Calculated properties

Calculations on MgCu₂SnS₄ (magnesium copper tin sulfide) (space group I4̄2m, No. 121) with PBEsol yield a heat of formation of -0.63 eV/atom. With r2SCAN, we obtain for Hf3Sn2O10 (space group R-3m) a crystallographic density Dx of 9.603 g/cm3, an average nearest-neighbor distance of 2.175 angstrom, a lattice parameter a of 3.535 angstrom, a c of 44.72 angstrom and an average distance from the Sn site to its 8 nearest neighbors of 2.196 angstrom.